Calculated properties

We ran r²SCAN on orthorhombic Sc-Ni-In compound Sc5NiIn2 [Pbam, No. 55] and found that its electrons per atom (filled shells, In 5p) is 2.8 and its band centre from the Fermi level (filled shells, In 5p) is -2.01 eV.
We ran r²SCAN on trigonal LiSr2TcH6 (lithium strontium technetium hydride) [P-3m1, No. 164] and found that its electrons per atom (filled shells, Tc 4d) is 6.8, its band centre from the valence band top (filled shells, Tc 4d) is -0.91 eV, its electrons per atom (filled shells, H 1s) is 1.4 and its band centre from the valence band top (filled shells, H 1s) is -3.88 eV.
We ran r²SCAN+rVV10 on C8H20AgBiI5N [P-1] and found that its electrons per atom (filled shells, C 2p) is 3.1, its band centre from the valence band top (filled shells, C 2p) is -5.11 eV, its electrons per atom (filled shells, N 2p) is 3.0, its band centre from the valence band top (filled shells, N 2p) is -7.24 eV, its electrons per atom (filled shells, H 1s) is 0.7 and its band centre from the valence band top (filled shells, H 1s) is -5.44 eV.
We ran r²SCAN+rVV10 on rhombohedral Na2TlLaCl6 (sodium thallium lanthanum chloride) [R3, No. 146] and found that its electrons per atom (filled shells, Tl 6s) is 2.0, its band centre from the valence band top (filled shells, Tl 6s) is -2.69 eV, its electrons per atom (filled shells, Tl 6p) is 0.7, its electrons per atom (filled shells, La 5d) is 1.5, its electrons per atom (filled shells, La 4f) is 0.2 and its band centre from the valence band top (filled shells, La 4f) is -1.37 eV.
We ran r²SCAN+rVV10 on monoclinic C13H9BrN4 [Cc, No. 9] and found that its electrons per atom (filled shells, C 2p) is 2.8, its band centre from the valence band top (filled shells, C 2p) is -4.79 eV, its electrons per atom (filled shells, H 1s) is 0.7, its band centre from the valence band top (filled shells, H 1s) is -5.78 eV, its electrons per atom (filled shells, N 2p) is 3.2 and its band centre from the valence band top (filled shells, N 2p) is -4.79 eV.
We ran r²SCAN on monoclinic Ba3Zn2Ge4 (barium zinc germanide) [C2/m, No. 12] and found that its electrons per atom (filled shells, Ge 4p) is 3.7 and its band centre from the Fermi level (filled shells, Ge 4p) is -2.36 eV.
When monoclinic Li2BiNpTe4 (lithium bismuth neptunium telluride) [P2/m, No. 10] is calculated with r²SCAN+rVV10, the electrons per atom (filled shells, Te 5s) is 1.8, the band centre from the valence band top (filled shells, Te 5s) is -10.67 eV, the electrons per atom (filled shells, Te 5p) is 4.6 and the band centre from the valence band top (filled shells, Te 5p) is -2.25 eV.
We ran r²SCAN on La5IrSn2 [Pbam] and found that its electrons per atom (filled shells, La 5d) is 2.1, its band centre from the Fermi level (filled shells, La 5d) is -1.78 eV, its electrons per atom (filled shells, La 4f) is 0.2, its band centre from the Fermi level (filled shells, La 4f) is -1.64 eV, its electrons per atom (filled shells, Ir 5d) is 7.9 and its band centre from the Fermi level (filled shells, Ir 5d) is -2.92 eV.